Simulation summary

Q: What does HSE give for Fe on Ga's site next to Li on Ga's site in wurtzite GaN [P63mc] (charge 0, spin 5/2, about C1 symmetry, nucleus: Ga with 4 N at 1.93 to 1.95 Å, 4.51 Å from the atom with the most spin) (remark: the ground state is unsure; may be spin-contaminated)?
A: The ⁶⁹Ga quadrupole coupling constant is 13.6 MHz, the electric field gradient asymmetry parameter is 0.11, the net spin within the atom's Voronoi cell is -0.005 electrons, the local s-channel spin population (PAW-sphere projection) is -0.006 electrons, the p contribution to the site's PAW-sphere spin magnetisation is -0.010 electrons and the Nd↑ − Nd↓ in the atom's PAW sphere is 0.010 electrons.

Q: What does DD-PBE0 on HSE06 geometries give for a pair made of antisite N on the O sublattice and N-site C in sinoite (disilicon dinitride oxide) (charge -1, spin 1/2, about C1 symmetry, nucleus: Si with 3 N at 1.62 to 1.76 Å and 1 C at 1.82 Å, 1.82 Å from the atom with the most spin) (remark: the isotropic part lacks core polarization)?
A: The ²⁹Si isotropic hyperfine coupling constant is 27.8 MHz and the b(²⁹Si) (A∥ = a + 2b) is 0.70 MHz.

Task: estimate the HSE result for a pair made of substitutional P and substitutional C in α-germanium (net spin 1 μB at charge 0 and 0 μB at charge -1) (remark: the pair isn't bound at some charges).
Answer: (0/1−) level relative to the valence band maximum 0.58 eV and (0/1−) level's depth below the conduction band minimum 0.21 eV

Task: estimate the r2SCAN+rVV10 result for isolated Cd atom on defective free-standing ML 1T-HfS2 (one V_S, upper S sublayer) (at the transition state for passing through) (remark: the spin state depends on the k-mesh).
Answer: site-projected moment of Cd (Hirshfeld scheme) 0.00 Bohr magnetons and net magnetic moment (spin) 0.0 Bohr magnetons

Q: What does r²SCAN give for Hf-site Sn in cubic hafnium mononitride (HfN) [Fm-3m, #225] (remark: not checked against measurements)?
A: The heat of solution of tin (references: bulk Sn and bulk Hf) is 6.62 eV.

Q: What does r²SCAN give for Al-site La in tetragonal copper dialuminide (CuAl2) [I4/mcm, #140]?
A: The magnetic moment on the La atom is 0 Bohr magnetons, the V_rel is 23.1 Å³, the shortest La-Cu interatomic distance is 2.93 Å and the shortest La-Al interatomic distance is 2.96 Å.

Task: estimate the r²SCAN result for an O atom (bonded to 2 In, 1 Ga and 1 Zn; 3.06 Å from the defect) at an O vacancy holding one H (charge +1; as H on metal; the missing O was bonded to 1 In and 3 Zn; nearest metals Zn at 1.9 Å, Zn at 2.3 Å, Zn at 2.5 Å, In at 2.8 Å and Zn at 3.8 Å) in amorphous 2:1:2 indium-gallium-zinc oxide (remark: not checked against measurements; a learned potential made the glass; without the cell's charged background, about 0.2 eV higher per unit of positive charge; with the core hole its sign may differ).
Answer: initial-state O 1s core-level binding energy shift relative to the O average in the defect-free film -0.29 eV and ΔEB(O 1s, initial state) with respect to the same site in the defect-free cell -0.06 eV

Task: estimate the RPBE result for In segregated at the Σ3 (112)[1-10] symmetric tilt grain boundary in fcc Rh (one solute atom per 0.71 nm²) (remark: only its sign in r2SCAN was checked against measurements).
Answer: Rice-Wang change in work of separation per solute atom, solute left in its as-cleaved position (negative if embrittling) -0.47 eV

Q: What does RPBE//rev-vdW-DF2 give for the loss of one H atom from adsorbed CH3CH2OH to the Ru(0001) surface, leaving CH2CH2OH* and H*, at a CO precoverage of 9.8 per nm² (1.02 nm² cell)?
A: The activation energy of the reverse reaction from the separately adsorbed products is 0.93 eV and the transition-state destabilization relative to the clean surface, both energies referenced to the gas (positive = less stable) is 1.03 eV.

Q: What does DD-PBE0 on HSE06 geometries give for a pair made of substitutional In and substitutional Au in c-silicon (charge +1, spin 1/2, about Cs symmetry, nucleus: Au with 3 Si at 2.40 to 2.43 Å and 1 In at 2.73 Å, part of the defect, 2.4 Å from the atom with the most spin) (remark: transition-metal guests' couplings missed their lab check)?
A: The A_iso(¹⁹⁷Au) is -25.6 MHz and the ¹⁹⁷Au anisotropic hyperfine coupling b (A∥ = a + 2b) is 13.9 MHz.

Q: What does r²SCAN give for V_In-mediated Be_In diffusion in zinc blende indium(III) phosphide [F-43m, #216] (path: the lowest for long-range travel, charge -4) (remark: the pair may not be bound; this method missed its lab check)?
A: The diffusion barrier at -1.5% volume change under isotropic (hydrostatic) strain is 2.134 eV, the diffusion barrier at +1.5% volume change under isotropic (hydrostatic) strain is 2.021 eV, the activation energy for migration in the most favorable orientation, (001) biaxial strain of -2% is 2.048 eV and the Em under [110] uniaxial stress at -1% strain (most favourable orientation) is 2.049 eV.

Task: estimate the ωB97M-V//r2SCAN+rVV10 result for the reaction O-Ni(C5H5)* + HCOOH → O-Ni(O2CH)* + CpH (co-reactant's ligand exchange; following O-H* + NiCp2 → O-Ni(C5H5)* + CpH; the grafted Ni is bonded to one O of the surface) on hydroxylated α-cristobalite SiO2(101) with 4.9 single silanols per nm² (1.63 nm² cell) (remark: r2SCAN+rVV10 missed its lab check on barriers; a barrierless path may exist; a higher saddle may lie on the way; a spin crossing wasn't calculated).
Answer: transition-state energy relative to the adsorbed state 1.45 eV, saddle-point energy relative to the separated reactants 0.54 eV and backward barrier from the adsorbed products 0.69 eV

Q: What does r2SCAN on HSE06 geometries give for a pair made of P-site S and P-site N in zinc blende gallium(III) phosphide (charge 0, spin 1/2, about Cs symmetry, nucleus: Ga with 3 P at 2.34 to 2.35 Å and 1 S at 2.40 Å, 4.31 Å from the atom with the most spin) (remark: this charge is never the stable one; the isotropic part lacks core polarization; in a test radical the isotropic part was over 25% off the all-electron value)?
A: The ⁶⁹Ga isotropic hyperfine coupling is 204 MHz and the axial hyperfine coupling constant b of ⁶⁹Ga (with A∥ = a + 2b) is 7.76 MHz.

Task: estimate the rev-vdW-DF2//r2SCAN+rVV10 result for the reaction Sb(CH3)3(g) → Sb(CH3)2* + CH3* (dissociative adsorption) at the two atoms of one dimer (bare As and bare As) on clean β2(2×4)-reconstructed InAs(001) (the dimer is a top one, 2.96 nm² cell) (remark: not checked against measurements).
Answer: reaction energy ΔE, separated reactants → product, at the most favorable site found -0.42 eV

Task: estimate the ωB97M-V/SMD//B3LYP-D4 with no outer waters result for [Ta(C6H5O)(OH)5]⁻ in aqueous solution (octahedral, singlet, ligand bound by 1 phenolic O; ligand, in any protonation state: phenolate).
Answer: Ta IAO atomic charge 1.97 e, intrinsic atomic orbital charge on the phenolate ligand -0.52 e, IAO charge per coordinated OH group (avg.) -0.49 e and most positive IAO partial charge among the hydrogen atoms 0.401 e

Q: What does r²SCAN give for an O vacancy near the interface of amorphous La2O3 on amorphous HfO2 (4.9 Å into the amorphous La2O3 from interface 1, at a site bonded to 4 La) (remark: one site in one model; shallow levels aren't counted; the defect moves or rebonds away from this site; a lower structure may be missing)?
A: The most stable defect charge state with the Fermi energy at the amorphous La2O3 valence-band edge is 2 e and the thermodynamically stable charge state for EF at the a-La2O3 CBM is -1 e.